DFT results

Crystal & Space group & System & Method & Remark & Result \\
\hline
amorphous multicomponent oxide with In, Ga and Zn cations in a mole ratio of 5:1:6 & - & In atom (bonded to 5 O; to 4 O without the defect; 3.33 Å from the defect) at an O vacancy holding one H (charge -1; as H on metal; the missing O was bonded to 1 In, 1 Ga and 1 Zn; nearest metals Ga at 1.6 Å, In at 2.2 Å, Zn at 2.9 Å, In at 3.3 Å and In at 3.5 Å) & r²SCAN & not checked against measurements; a learned potential made the glass; it may ionize in a larger cell; metals trap two of the electrons, and in HSE06 such forms are almost never as stable as charge +1; without the cell's charged background, about 0.2 eV higher per unit of positive charge; with the core hole its sign may differ & initial-state In 1s core-level binding energy shift relative to the In average in the defect-free film 0.18 eV; ΔE$_{B}$(In 1s, initial state) with respect to the same site in the defect-free cell -0.28 eV \\
H loss from cyclo[C(CH)CHCHCHCHCH]* to the surface, giving cyclo[C(C)CHCHCHCHCH]* + H*, on Mo(110) & - & - & harmonic transition-state theory on optB88-vdW//rev-vdW-DF2 & the same calculation in rev-vdW-DF2 missed its lab check on barriers & log10 of the forward rate constant in s⁻¹ at 200 °C 7.6; log10 of the forward rate constant in s⁻¹ at 300 °C 8.6; log10 of the forward rate constant in s⁻¹ at 400 °C 9.3; base-10 logarithm of the per-site reverse rate constant in s⁻¹ at 300 °C and unit coverages 5.7 \\
amorphous In$_{2}$O$_{3}$ & - & In atom (bonded to 6 O at 2.11 to 2.31 Å) (the 2nd highest in coupling of 3 such), defect-free, melt-quenched sample 3 & HSE06 on r2SCAN geometries & such values missed their lab check, which had only other elements; a learned potential made the glass; the sign means little, as η is near 1 & nuclear quadrupole interaction constant C_Q(¹¹⁵In) -205 MHz \\
IGZO & P2/m & O vacancy neighboring the In vacancy, In and O sites in an ordered cation arrangement, the In site with 6 O neighbours (mean distance 2.19 Å), the O site with 3 In + 1 Zn (mean distance 2.12 Å), net moment of 1 μB in charge state +2 and 2 μB in charge state +1, taking the metastable configuration of charge state +2 & DD-r2SCAN + one-dimensional multiphonon theory with HSE06 coupling & may be a broken-symmetry spin state; one charge is never the lowest (negative U); from an extrapolated curve; such values missed their lab check badly, and real capture can be far faster & hole capture cross-section σ$_{p}$ at 300 K via direct multiphonon emission, defect charge q = +1 before capture 7.7e-19 cm² \\
the aqueous conversion of [Co(C2O4)(OH)(H2O)3]⁻ (octahedral, quartet, ligand bound by 2 carboxyl O) to [Co(C2O4)(OH)(H2O)]⁻ (tetrahedral, quartet, ligand bound by 2 carboxyl O) & - & balanced by liquid water; ligand, in any protonation state: oxalate & r2SCAN-D4/SMD//B3LYP-D4 with no outer waters & not checked against measurements & standard-state Gibbs free energy change (25 °C) 11.2 kJ/mol \\
tetragonal hafnium dioxide & - & Mo in an interstitial position & r²SCAN & this charge state isn't settled & shortest Mo–O bond length, q = 0 2.11 angstrom \\
the gas-phase reaction Al(C2H5)2Cp → Al(C2H5)(CH2)Cp + CH3 & - & - & a collision-limit estimate on ωB97M-V//PBE0-D3(BJ) with Lindemann falloff & not checked against measurements & log10(k$_{max}$ / s⁻¹) at 300 °C in 100 Pa N$_{2}$, with k$_{max}$ an upper bound on the rate constant -12.5 \\
gas-phase reaction Pt(CO)3(PEt3) → Pt(CO)2(PEt3) + CO & - & - & a collision-limit estimate on ωB97M(2)//PBE0-D3(BJ) & not checked against measurements & log10 k$_{∞}$ (s⁻¹), upper bound, 200 °C 10.7; log10 k$_{∞}$ (s⁻¹), upper bound, 300 °C 12.1; log10 k$_{∞}$ (s⁻¹), upper bound, 400 °C 13.0 \\